Simulation summary

Co2Ag2CuRu in C2/m / r²SCAN+rVV10 / net spin moment 0.9 Bohr magnetons per atom
B2CoFe in Pmc21, orthorhombic / OFR2 / net spin moment 0.3 Bohr magnetons per atom
Mg4NiSc5(110) in P4/mmm, tetragonal, 9.0 Å thick film / r²SCAN+rVV10 / net spin moment 0.2 Bohr magnetons per atom
double perovskite Ca2CoO6Te(010), 11.2 Å thick film / HSE06 hybrid DFT / net spin moment 0.4 Bohr magnetons per atom
FeGa2Ru3 in Amm2, orthorhombic / r2SCAN meta-GGA / net spin moment 0.6 Bohr magnetons per atom
Hf5MnSb2(101) in I4/mcm, tetragonal, 12.2 Å thick film / r2SCAN meta-GGA / net spin moment 0.2 Bohr magnetons per atom
AgCoCu(110) in C2/m, monoclinic, 10.1 Å thick film / HSEsol (remark: doubtful: the cells may be in different spin or electronic states, so their differences needn't come from the stated change) / net spin moment 0.7 Bohr magnetons per atom
InPtU(10-10) in P-62m, hexagonal, 6.3 Å thick film / DFT (PBEsol) / net spin moment 0.9 Bohr magnetons per atom
MnFeAl2 in Fm-3m, (110) surface, 4.1 Å film / WC / net spin moment 1.1 Bohr magnetons per atom
Fe8Ni in I4/mmm, tetragonal / DFT (PBEsol) / net spin moment 2.2 Bohr magnetons per atom
CoPt4Cu5 in P-1, (100) surface, 8.5 Å film / HSE06 hybrid DFT / net spin moment 0.3 Bohr magnetons per atom
MgMn2Se6Zn3 in P-62m, hexagonal / r2SCAN meta-GGA / net spin moment 0.8 Bohr magnetons per atom